Computed values

Within GGA-PBE, CuO4W (P-1) ((010) in-plane biaxial strain of +3%) is found to have a longest Cu bond length in the first coordination shell of 2.066 Å and an out-of-plane strain ε⊥ for the (010) orientation of -1.751 %.
O8P2W (Pnnm) was studied in GGA-PBE, where its calculated electronic band gap equals 1.7 eV.
Within LDA, Cl3P (P6_3) is found to have a C33 of 28.68 GPa, a C44 of 16.42 GPa and a Poisson's ratio from the Hill-averaged bulk and shear moduli of 0.323.
CsTiCl3 (P63/mmc) (-1.5% biaxial strain in the (0001) plane) was studied in r²SCAN (remark: doubtful), where its max. atomic spin moment ms equals 1.490 μ_B.